{"formula": "C10H10AuN2S8", "sg": "P-1", "xc": "HISS+SOC", "calculated band gap [eV]": 0.37}
{"formula": "CaZn5Se2Te4", "sg": "P3m1, #156", "xc": "DFT-HSE06", "calculated band gap [eV]": 1.59}
{"formula": "Pt3Pd5", "sg": "I-4m2, #119", "xc": "DFT-HSE06", "calculated band gap [eV]": 0.00}
{"formula": "Ga5Bi2AsSb2", "sg": "I-4m2, #119", "xc": "DFT-HSE06", "calculated band gap [eV]": 0.00}
{"formula": "LaCuAl", "sg": "P-6m2, #187", "case": "lattice parameters set to LaPdAl values", "xc": "MS-PBEl", "calculated band gap [eV]": 0.00}
{"formula": "Ti2Rh", "sg": "I4/mmm", "case": "+1.5% uniaxial strain along [001]", "xc": "DFT-HSE06", "calculated band gap [eV]": 0.00, "measured": "unstrained Ti2Rh (phase not stated): band gap 0 eV (a metal, no gap)"}
{"formula": "Cd3GeS3Te", "sg": "Amm2, #38", "xc": "DFT (LDA)", "calculated band gap [eV]": 0.67}
{"formula": "CoNi4", "sg": "I4/m, #87", "case": "[110], [001] shear strain component = +3%", "xc": "DFT-HSE06", "calculated band gap [eV]": 0.00}